DFT results

O vacancy in amorphous Ga–Zn–O with a cation ratio Ga:Zn of 1:5, structure 2, 150 atoms per cell by r2SCAN (remark: a learned potential made the glass; not checked against measurements) => macroscopic migration barrier, highest saddle on the easiest long-range path minus deepest-site energy, q = +2 1.74 eV
V_O in a-InGaZnO4, structure 6, 168 atoms per cell by DD-PBE0 (remark: a learned potential made the glass; not checked against measurements) => macroscopic migration barrier, highest saddle on the easiest long-range path minus deepest-site energy, q = +2 1.43 eV